Simulation summary

crystal, symmetry, case, method, remark, result
the aqueous oxidation of the Ge-Si bond of Ge(GeH3)(SiH3)(OH)-SiH3 (a cluster model of SiGe) by peracetic acid, -, "3 further explicit waters, etchant at 1 mol/L, multistep oxidation", r²SCAN-D4/SMD//B3LYP-D4, this method missed its lab check, "ΔG of the reactant complex vs. separated reactants (25 °C) 13.4 kJ/mol; ΔG of TS1 for Si-O bond formation at 25 °C with respect to the separate reactants 70.7 kJ/mol; free energy of INT1 (bond still intact) relative to isolated reactants at 25 °C 57.4 kJ/mol; Gibbs energy of the second intermediate relative to the separated reactants (with the bond whole, 25 °C) 46.0 kJ/mol; Gibbs energy of the third transition state relative to the separated reactants (Ge-O forms, Ge-Si breaks and O-O breaks, 25 °C) 34.3 kJ/mol; Gibbs free energy of the product complex relative to the separated reactants at 25 °C -420.1 kJ/mol"
glassy In₂O₃, -, "O atom (bonded to 4 In at 2.13 to 2.35 Å) (the higher in coupling of 2 such), quenched structure 1, no defects", r2SCAN, "such values missed their lab check; a learned potential made the glass; the sign means little, as η is near 1", ¹⁷O quadrupolar coupling constant C_Q 2.93 MHz; EFG tensor asymmetry 0.93
CN adlayer on the Si-terminated NbSi₂(101̄2) surface, -, periodic surface cell of 1.53 square nanometres, optB88-vdW//rev-vdW-DF2, not checked against measurements, "average formation energy per adsorbate at a coverage of 0.7 nm⁻², relative to gas-phase CH₄, NH₃ and H₂ 1.79 eV; average formation energy per adsorbate at a coverage of 2.6 nm⁻², relative to gas-phase CH₄, NH₃ and H₂ 1.80 eV; average formation energy per adsorbate at a coverage of 3.9 nm⁻², relative to gas-phase CH₄, NH₃ and H₂ 1.84 eV; average formation energy per adsorbate at a coverage of 5.2 nm⁻², relative to gas-phase CH₄, NH₃ and H₂ 1.98 eV; average formation energy per adsorbate at a coverage of 6.5 nm⁻², relative to gas-phase CH₄, NH₃ and H₂ 2.12 eV"
ScNiSn, No. 189, cell and coordinates from the r²SCAN meta-GGA, r²SCAN + Boltzmann transport with a constant mean free path, this method missed its lab check; so anisotropic that a polycrystal's value can lie far from the mean, apparent carrier density 1/(e·abs(⟨RH⟩)) at 295 K 0.361 ×10²² cm⁻³
gaseous CoF4, -, name: cobalt tetrafluoride, binary-encounter-Bethe (BEB) theory on Hartree-Fock orbitals with an ωB97M-V threshold, not checked against measurements; Hartree-Fock's electronic state may differ from DFT's, σ_max (total electron-impact ionization) 6.22 Å²; electron kinetic energy at the ionisation cross-section peak (E_peak) 131 eV
pair of neutral Rb and Xe atoms in vacuum, -, "lowest-energy state found, separate α and β spatial orbitals", scalar-relativistic Hartree-Fock, unlike r2SCAN's, difference between the numbers of majority- and minority-spin electrons at 1 Å 3; difference between the numbers of majority- and minority-spin electrons at 1.4 Å 3
substitutional Sn on Si sites at the Σ11 (113)[11̄0] symmetric tilt grain boundary of fluorite-type CoSi₂, -, one solute per 0.94 nm² of boundary area, r2SCAN, not checked against measurements; the host has moments that may be an artifact; the fracture surfaces are metastable, "Δ(2γ_int) per solute atom in the Rice-Wang model, solute in the as-cleaved position (negative = embrittling) -0.76 eV; change in work of separation per unit area (solute left in its as-cleaved position) -0.13 J/m^2; energy to transfer the solute from a substitutional site in bulk CoSi₂ to the free-surface site where cleavage leaves it -1.71 eV"
"(Nb, N)-codoped Pbcn HfO₂ with 3.12% of the cations replaced by Nb and 1.56% of the anions by N", -, "relaxed lattice parameters and positions (zero stress), one Hf₃₁NbO₆₃N SQS, no configurational averaging", LDA, not checked against measurements, energy referenced to the polar Pca21 structure 118.7 meV per formula unit
SiO2 on Si3N4, -, mean line of the regular N atoms inside the amorphous Si3N4 in a stack, HSE06 ΔSCF, one small model of the interface, "XPS binding energy of N 1s from the valence-band edge of amorphous Si₃N₄, with single-line calibration to experiment 395.91 eV"
an intermediate of the gas-phase ligand exchange CoCp2 + AlCl3 → CoCpCl + AlCpCl2, -, "doublet, with both the old and the new bonds", ωB97X-D3(BJ), -, distance between the Al and C atoms that become bonded in the reaction 2.03 Å; Mayer bond order for the aluminum–carbon bond established in the course of the reaction 0.91
baddeleyite (ZrO₂), -, "hydrogen at an interstitial site (Hᵢ), charge 0, spin 1/2, about C1 symmetry, nucleus: Zr with 7 O at 2.08 to 2.26 Å, 3.24 Å from the atom with the most spin", r²SCAN on HSE06 geometries, "hardly checked against measurements for such a metal; this charge is never the stable one; the orbital term is left out, and may be large; the isotropic part lacks core polarization; in a test radical the isotropic part was over 25% off the all-electron value", axial hyperfine parameter b of ⁹¹Zr (defined by A∥ = a + 2b) -5.43 MHz
gaseous Co(SiH2Cl)Cl, -, -, r²SCAN-D4//ωB97X-D3(BJ), -, energy of the doublet relative to the quartet 0.8 kJ/mol
amorphous In-Zn-O with In:Zn = 1:1, -, "In atom (with a share of the trapped electrons; neighbours O at 2.07, 2.22, 2.23 and 2.27 Å; nearest metal Zn at 2.80 Å; 3.29 Å from the defect) at interstitial H (charge -1; as a hydroxyl; nearest metals In at 2.6 Å, In at 2.7 Å, In at 2.7 Å, Zn at 2.9 Å and Zn at 3.1 Å)", HSE06 ΔSCF on r²SCAN geometries, "not checked against measurements; a learned potential made the glass; metals trap two of the electrons, and in HSE06 such forms are almost never as stable as charge +1; includes a lasting rearrangement of the glass; without the cell's charged background, about 0.2 eV higher per unit of positive charge", In 3d XPS binding energy shift vs. the mean over In atoms in the defect-free film -0.10 eV
N2 adsorbed on β-Si3N4(0001) with 6.0 NH2 and 6.0 NH per nm², -, "coverage 0.67 per nm², intact", RPBE-D3//r²SCAN+rVV10, not checked against measurements, E_ads (negative for stable adsorption) -0.14 eV
"gaseous N,N-dimethylpropylamine (NMe2Pr)", -, "N atom (bonded to 3 C), free molecule", r²SCAN on r²SCAN+rVV10 geometries, -, initial-state Bader charge of N (no core hole) -1.12 e; Bader charge of N with the core hole (hole charge included) -1.13 e
4H-SiC, -, "scandium on the silicon site (Sc_Si), at a cubic (k) Si lattice site, total spin moment 1 μB in the 0 charge state and 0 μB in the -1 charge state", DD-r²SCAN, "from an extrapolated curve; such barriers missed their lab check, and real ones can be far lower", "height of the crossing point above the initial-state minimum in the configuration coordinate diagram, hole capture at q = -1 0.07 eV"